First-principles data

1. RbTl2UCl8 (P2/m): r2SCAN+rVV10 NN U–Cl separation 2.50 angstrom, NN Tl–Cl separation 2.89 angstrom, NN Rb–Cl separation 3.32 angstrom
2. V3C (Pnma, No. 62): r2SCAN NN V–C separation 2.09 angstrom
3. V5Ta5Ge6 (Amm2, No. 38): r2SCAN smallest vanadium–vanadium separation d_min 2.47 angstrom, NN V–Ge separation 2.51 angstrom, NN Ta–Ge separation 2.60 angstrom
4. Ag7MgBa2 (P-4m2, No. 115): r2SCAN smallest silver–silver separation d_min 2.75 angstrom, NN Mg–Ag separation 2.80 angstrom, NN Ba–Ag separation 3.52 angstrom
5. AuAsTe (Cm, No. 8): r2SCAN+rVV10 smallest arsenic–arsenic separation d_min 2.47 angstrom, NN Au–As separation 2.54 angstrom, NN Au–Te separation 2.72 angstrom
6. PaZnBa2O6 (Fm-3m, No. 225): r2SCAN NN Zn–O separation 2.08 angstrom, NN Pa–O separation 2.14 angstrom, NN Ba–O separation 2.98 angstrom
7. SnCaSr2S4 (P2/m, No. 10): r2SCAN+rVV10 NN Ca–S separation 2.89 angstrom, NN Sn–S separation 2.93 angstrom, NN Sr–S separation 2.96 angstrom
8. Co3ScSi2 (C2/m, No. 12): r2SCAN NN Co–Si separation 2.19 angstrom, NN Sc–Co separation 2.77 angstrom, NN Sc–Si separation 2.81 angstrom
9. IrTh2I2 (C2/m, No. 12): r2SCAN+rVV10 NN Th–Ir separation 2.82 angstrom, NN Th–I separation 3.34 angstrom
10. Cu3PtCa2Ge4 (P-4m2, No. 115): r2SCAN NN Cu–Ge separation 2.38 angstrom, NN Pt–Ge separation 2.49 angstrom, NN Ca–Ge separation 3.19 angstrom
11. CaTiSbP3O12 (R3c, No. 161): r2SCAN NN P–O separation 1.51 angstrom, NN Ti–O separation 1.89 angstrom, NN Sb–O separation 1.97 angstrom, NN Ca–O separation 2.39 angstrom
12. Pd4MnMg3 (P4/mmm, No. 123): r2SCAN NN Mg–Pd separation 2.71 angstrom, NN Mn–Pd separation 2.71 angstrom